DFT results

Q: What does optB88-vdW//rev-vdW-DF2 give for the reaction SiCl* → Cl* + Si* on Ni-terminated δ-Ni2Si(100) (axes b < a < c) precovered with 3.8 SiCl per nm² (A = 1.05 nm²) (remark: not checked against measurements)?
A: The reaction energy with each species adsorbed separately is 0.17 eV.

Q: What does hybrid DFT (HSE06) give for V_Si near the interface of SiO2 on a strain-relaxed Si0.75Ge0.25(001) substrate (1.2 Å into the Si0.75Ge0.25 from interface 1, at a site bonded to 1 Ge + 1 O + 2 Si) (remark: one site in one model)?
A: The total spin moment in charge state +2 is 0.00 μ_B and the minimum O-Ge distance across the vacancy (q = +2) is 2.09 Å.

Q: What does hybrid DFT (HSE06) give for phosphorus at the silicon position complexed with zirconium at the silicon position (PSi–ZrSi) in alpha-quartz silicon dioxide [P3_221] (charge 0, spin 1/2, about C1 symmetry, nucleus: O with 1 Si at 1.63 Å, 1 P at 1.73 Å and 1 Zr at 2.76 Å, 1.73 Å from the atom with the most spin) (remark: this charge is never the stable one)?
A: The isotropic ¹⁷O HFCC is -151 MHz, the A_dip(¹⁷O) (A∥ = A_iso + 2A_dip) is -27.7 MHz, the C_Q(¹⁷O) is -5.83 MHz, the nuclear quadrupole coupling asymmetry η is 0.62, the net spin within the atom's Voronoi cell is 0.172 electrons and the s-orbital spin population in the atom's PAW sphere is 0.017 electrons.

Task: estimate the DFT (r2SCAN) result for Al on Y's site next to Si on Y's site in cubic Y2O3 [Ia-3] (charge +1, on the Y site with 6 O at 2.28 Å and the Y site with 6 O at 2.25 to 2.33 Å).
Answer: O Bader charge (one atom, 3.8 Å from the defect center) -1.54 e, average net Bader charge of 2 yttrium atoms at a distance of 4.6 Å from the defect centre 2.20 e, Y Bader charge (one atom, 5.2 Å from the defect center) 2.19 e and Y Bader charge (one atom, 5.3 Å from the defect center) 2.20 e

Q: What does DD-r²SCAN give for arsenic at the silicon position complexed with vanadium at the silicon position in 4H-silicon carbide (hk configuration on Si sites, total magnetic moment 0 μ_B for q = +2 and 1 μ_B for q = +1) (remark: the pair isn't bound at some charges)?
A: The offset ΔQ of the potential energy curve minima for charge states +2 and +1 is 0.65 amu^½ Å and the maximum ionic displacement between the +2 and +1 charge states is 0.06 Å.

Task: estimate the DFT (r2SCAN) result for a near-interface Ge dangling bond with three Ge back-bonds at Al2O3/Ge(001) (0.7 Å into the Ge from interface 1, the upper (001) face of Ge against Al2O3, total charge 0, reaction: Ge-H + H2O → Ge-OH + H2) (remark: one path at one site in one model; an end point may not be fully relaxed; the climb out of an intermediate well exceeds this barrier; more than one step, with one saddle converged; not checked against measurements).
Answer: back-reaction barrier, E_b,rev 0.96 eV

Q: What does r²SCAN on HSE06 geometries give for La on Hf's site next to a vacancy of O in HfZrO4 [Pc] (polar orthorhombic phase, Hf and Zr in alternate (001) planes, charge +2, spin 1/2, on the O site with 2 Hf and 1 Zr at a mean 2.11 Å, about C1 symmetry, nucleus: O with 1 Hf at 2.01 Å, 1 Zr at 2.15 Å and 1 La at 2.46 Å, 2.33 Å from the atom with the most spin) (remark: the defect's images may have set the spin's place; in a test radical the isotropic part was over 25% off the all-electron value)?
A: The isotropic ¹⁷O HFCC is -52.6 MHz and the A_dip(¹⁷O) (A∥ = A_iso + 2A_dip) is -50.5 MHz.

Q: What does r²SCAN+rVV10 give for Pt on As's site in As2Se3 [C2/m] (on the 4i site with 6 Se neighbours at a mean 2.68 Å) (remark: this charge state isn't settled)?
A: The distance between Pt and its nearest neighbor Se in the +1 charge state is 2.49 Å, the off-center distance of the Pt dopant, charge state +1 is 0.16 Å, the distance between Pt and its nearest neighbor Se in the -3 charge state is 2.40 Å and the off-center distance of the Pt dopant, charge state -3 is 1.40 Å.

Task: estimate the DFT (r2SCAN) result for an interstitial Ag atom in Si-rich hydrogenated amorphous silicon nitride (a-SiN:H) containing 13 at.% H (cell average, taking the minimum-energy configuration from each cell) (remark: not checked against measurements; the glass is a bond-switching model).
Answer: (+/-) thermodynamic transition level above the valence band edge 1.12 eV

Q: What does LAK on r²SCAN geometries give for an In atom (bonded to 5 O; to 6 O without the defect; 3.33 Å from the defect) at an O vacancy (charge +2; the missing O was bonded to 3 In; nearest metals In at 1.8 Å, In at 2.1 Å, In at 2.5 Å, In at 3.3 Å and Ga at 3.3 Å) in a-InGaO (In:Ga = 2:1) (remark: such values missed their lab check, which had only other elements; a learned potential made the glass; includes a lasting rearrangement of the glass)?
A: The indium-115 quadrupolar coupling C_Q is -177 MHz.

Q: What does PBEsol on rescaled r²SCAN geometries give for interstitial carbon (C_i) diffusion in niobium disilicide (NbSi2) [P6_222] (remark: not checked against measurements; by separate channels that join only at a higher energy)?
A: The migration energy E_m within the (001) plane excluding ZPE is 0.95 eV and the activation energy for migration in the (001) plane including r2SCAN zero-point energy is 0.94 eV.

Q: What does DD-RSH-CAM give for rhenium at the boron position (ReB) in Al7BN8 [Cm] (chemically ordered alloy)?
A: The emission FWHM at 300 K for electron capture in charge state +2 is 0.65 eV.

Q: What does DFT (r2SCAN) give for the recoil ejection of HfS from the surface of initially bare monoclinic HfO2(-111), then modified (O replaced by S: 6.9 per nm²) (kick along the outward normal to the group HfS as a whole with ligands that it shared with its neighbours, which has 4 Hf-S and 1 S-Hf bonds to the surface and whose Hf lies 1.21 Å below the highest atom, 1.31 nm² cell at 0 K) (remark: not checked against measurements)?
A: The frozen-fragment dissociation energy for loss of neutral HfS is 12.96 eV.

Task: estimate the ωB97M-V//ωB97X-D3(BJ) result for gaseous SbMe(NEtMe) (name: (ethylmethylamido)(methyl)antimony) (remark: not checked against measurements).
Answer: adiabatic electron affinity (AEA) 0.93 eV

Task: estimate the DD-PBE0 on HSE06 geometries result for calcium at the aluminum position complexed with germanium at the aluminum position (CaAl–GeAl) in sapphire (aluminum oxide) (charge -1, spin 1/2, about C3 symmetry, nucleus: Al with 6 O at 1.84 to 1.99 Å, 3.51 Å from the atom with the most spin, mean of 3 alike) (remark: this charge is never the stable one; the isotropic part lacks core polarization).
Answer: ²⁷Al isotropic hyperfine coupling constant 6.85 MHz and axial part b of the aluminum-27 hyperfine interaction (A∥ = A_iso + 2b) 0.66 MHz

Task: estimate the ωB97M-V/SMD//B3LYP-D4 result for the aqueous cleavage of the Ge-O bond of Ge(OH)3-OGe(OH)3 (a cluster model of GeO2) by OH⁻ (1 further explicit water, etchant at 1 mol/L, associative path) (remark: this method missed its lab check; with so few waters the barrier may be far off).
Answer: gas-phase electronic contribution to ΔG‡ at 25 °C 56.3 kJ mol⁻¹, implicit-solvent correction to the activation free energy at 25 °C -12.9 kJ mol⁻¹, ZPE contribution to ΔG‡ at 25 °C -3.8 kJ mol⁻¹, thermal enthalpy contribution to ΔG‡ at 25 °C -0.3 kJ mol⁻¹ and activation entropy term −TΔS‡ at 25 °C -2.2 kJ mol⁻¹

Task: estimate the r²SCAN on HSE06 geometries result for Li on Mg's site next to Ti on Mg's site in MgO [Fm-3m] (charge 0, spin 1/2, about Cs symmetry, nucleus: Li with 6 O at 2.08 to 2.24 Å, part of the defect, 3.0 Å from the atom with the most spin).
Answer: ⁷Li isotropic hyperfine coupling constant -0.15 MHz, ⁷Li dipolar hyperfine coupling T (A∥ = a_iso + 2T) 1.08 MHz, ⁷Li quadrupolar coupling constant C_Q -0.02 MHz and net spin within the atom's Voronoi cell 0.000 electrons

Q: What does transition-state theory on r²SCAN+rVV10 give for the reaction Hf-N + H2 → Hf-H + H-N of one molecule with one Hf-N bond in Hf2Si2O5N2 glass (attack on Hf bonded to 5 O and 3 N, cleaving one typical 2.41 Å bond to N that carries 2 Si and 2 Hf, at 90°, 97° and 129° to that bond) (remark: not checked against measurements; a learned potential made the glass; other bonds change too; may be several orders of magnitude too high; the search is unsure in glasses with a metal; rough, as the saddle's unstable mode wasn't resolved; the attacked bond doesn't fully break; the product is barely a minimum; no tunnelling or back reaction)?
A: The log10 rate coefficient (s⁻¹, molecule already at the bond, 25 °C) is -20.2 and the log₁₀ k_eff (effective rate per bond in s⁻¹, equilibrium with 1 bar gas, 25 °C) is -35.9.

Q: What does PW6B95-D3(BJ)//ωB97X-D3(BJ) give for an intermediate of the gas-phase ligand exchange MnCp2 + AlH3 → MnHCp + AlH2Cp (sextet, with both the old and the new bonds) (remark: not checked against measurements; a ground state's spin is unsure)?
A: The H_rel (298 K, separated reactants as zero) is -95.5 kJ mol⁻¹.

Task: estimate the r²SCAN+rVV10 result for perovskite BaTiO3 ((001) film clamped to the lattice of LaNiO3, space group P4mm) (remark: not checked against measurements).
Answer: average Ba–ligand bond length 2.788 Å, smallest nearest-neighbor distance around Ba 2.713 Å, effective number of nearest neighbors around Ba 10.6, maximum Ba displacement from the ideal position 0.27 Å, average Ti–ligand bond length 1.891 Å and smallest nearest-neighbor distance around Ti 1.795 Å

Task: estimate the transition-state theory on r²SCAN+rVV10 result for an isolated Ru adatom on one Pd layer pseudomorphic with Cu(100) (remark: not checked against measurements; the search for paths was incomplete; a lower site may have been missed; the adatom is metastable, as it's lower once it enters or rearranges the surface; the adatom is partly embedded, or the surface buckles under it; probably depends on the cell's size; the added element's arrangement is assumed; the prefactor is assumed, and may be tenfold off).
Answer: rate per path of the adatom exchange mechanism with a surface-layer atom at 25 °C 120000 s⁻¹, rate per path of the adatom exchange mechanism with a surface-layer atom at 100 °C 3.8e+06 s⁻¹, rate per path of the adatom exchange mechanism with a surface-layer atom at 250 °C 2e+08 s⁻¹ and rate per path of the adatom exchange mechanism with a surface-layer atom at 400 °C 1.7e+09 s⁻¹

Task: estimate the LDA on r²SCAN+rVV10 geometries result for the short-circuited Ru(0001)/Pca2_1-Hf0.5Zr0.5O2(111)/Ru(0001) heterostructure (6 cation planes, ordered alloy film, hcp Ru strained in-plane to the film, monodomain with abrupt interfaces, P from cubic fluorite, top electrode's first atomic layer swapped entirely for Pt, up-polarized (toward the top interface)) (remark: the same calculation in HSE06 missed its lab check).
Answer: electron barrier Φ_e at the interface with negative bound polarization charge 1.52 eV, φ_Bn at the interface where P points from the film into the electrode 1.77 eV, hole barrier height for polarization directed away from the interface 2.45 eV and hole Schottky barrier height with polarization pointing toward the interface 2.21 eV

Q: What does transition-state theory with Eckart tunneling on r²SCAN-D4//ωB97X-D3(BJ) give for the gas-phase formation of WHF5 and GeH3F from WF6 and GeH4 via ligand exchange (remark: not checked against measurements)?
A: The log₁₀ of the rate coefficient in cm³ molecule⁻¹ s⁻¹ at 100 °C in the high-pressure limit is -32.2, the log₁₀ of the rate coefficient in cm³ molecule⁻¹ s⁻¹ at 200 °C in the high-pressure limit is -28.0, the log₁₀ of the rate coefficient in cm³ molecule⁻¹ s⁻¹ at 300 °C in the high-pressure limit is -25.3 and the log₁₀ of the rate coefficient in cm³ molecule⁻¹ s⁻¹ at 400 °C in the high-pressure limit is -23.4.

Q: What does hybrid DFT (HSE06) give for Ba on Ta's site in Ta3N5 [Cmcm] (on the 4c site with 6 N neighbours at a mean 2.08 Å, with the pure elements as reservoirs) (remark: a hybrid suits this metal reservoir poorly; not checked against measurements)?
A: The energy of defect formation with the Fermi level at the gap centre is 6.24 eV, the thermodynamically stable charge state at E_F = E_VBM + E_g/2 is 1 e, the defect formation energy ΔH_D,q (q = +1, E_F = E_V) is 5.10 eV and the defect formation energy ΔH_D,q (q = -3, E_F = E_V) is 10.50 eV.

Q: What does optB88-vdW//rev-vdW-DF2 give for CF2(ads) → CF(ads) + F(ads) on the Mo(110) surface (remark: the same calculation in rev-vdW-DF2 missed its lab check; no saddle, as the path falls straight to the products)?
A: The E_max(proposed path) − E(adsorbed reactant) is 0.04 eV.

Task: estimate the hybrid DFT (HSE06) result for N on P's site next to Si on Ga's site in zinc-blende GaP [F-43m] (in its lowest form at each charge) (remark: the pair may not be bound; a charge isn't stable at this strain; not checked against measurements).
Answer: Fermi level above E_V at which the stable charge state changes between +1 and 0, for the lowest-energy defect orientation at +1% strain under uniaxial stress along [110] 1.714 eV

Q: What does ωB97M(2) with measured sublimation enthalpies give for the reaction Ru(Me-amd)2(CO)2(g) → Ru(s) + 2 CH3CHNCH3(g) + CH2NH(g) + HCN(g) + 2 CO(g) (Me-amd: N,N'-dimethylacetamidinate) (remark: the same calculation in ωB97M-V missed its lab check)?
A: The enthalpy of reaction at 298 K is 3.83 eV.

Task: estimate the RPBE//rev-vdW-DF2 result for the dissociation of adsorbed HCOOH into adsorbed CHOH and O on the Ir(211) surface precovered with 1.6 MeCp ligands per nm² (A = 1.82 nm²).
Answer: E_a from the adsorbed reactant 0.60 eV and activation energy of the reverse reaction from the separately adsorbed products 1.21 eV

Q: What does PBEsol on HSE06 geometries give for zirconium at the lanthanum position complexed with a missing oxygen atom (ZrLa–VO) in hexagonal lanthana (charge -2, spin 3/2, on the O site with 4 La at a mean 2.39 Å, about C3v symmetry, nucleus: La with 7 O at 2.39 to 2.79 Å, 3.87 Å from the atom with the most spin, mean of 3 alike) (remark: hardly checked against measurements for such a metal; the orbital term is left out, and may be large; the isotropic part lacks core polarization)?
A: The isotropic HFCC for lanthanum-139 is 3.63 MHz and the anisotropic ¹³⁹La hyperfine coupling constant b (A∥ = a + 2b) is 0.75 MHz.

Task: estimate the rev-vdW-DF2 result for CH2N_ad → CH2_ad + N_ad on the (010) facet of ScSi terminated by both Sc and Si (axis lengths c < a < b) (remark: not checked against measurements).
Answer: reaction energy with each species adsorbed separately 0.17 eV

Task: estimate the DFT (r2SCAN) result for a Zn atom (with a share of the trapped electrons; neighbours O at 1.90, 1.99 and 2.29 Å; nearest metal Zn at 2.40 Å; 1.69 Å from the defect) at an O vacancy (charge 0; the missing O was bonded to 1 Ga and 3 Zn; nearest metals Zn at 1.7 Å, Zn at 1.8 Å, Zn at 1.9 Å, Ga at 3.0 Å and Zn at 3.2 Å) in a-GaZnO (Ga:Zn = 1:2) (remark: not checked against measurements; a learned potential made the glass; includes a lasting rearrangement of the glass; with the core hole its sign may differ).
Answer: initial-state Zn 1s binding energy relative to the average for zinc in the defect-free film 0.64 eV and initial-state Zn 1s core-level binding energy shift relative to the same atom in the defect-free structure 0.34 eV

Q: What does DFT (r2SCAN) give for an O atom (bonded to 3 Ga; 3.53 Å from the defect) at an O vacancy with two H 4.2 and 7.2 Å away (charge +2; as one H on metal and a hydroxyl; the missing O was bonded to 3 Ga; the metals nearest to the vacant site are Ga at 1.9 Å, Ga at 2.2 Å, Ga at 2.3 Å, Ga at 3.0 Å and Ga at 3.0 Å) in a-InGaO (In:Ga = 1:5) (remark: not checked against measurements; a learned potential made the glass; without the cell's charged background, about 0.2 eV higher per unit of positive charge; with the core hole its sign may differ)?
A: The initial-state O 1s binding energy relative to the average for oxygen in the defect-free film is 0.27 eV and the initial-state O 1s core-level binding energy shift relative to the same atom in the defect-free structure is 0.13 eV.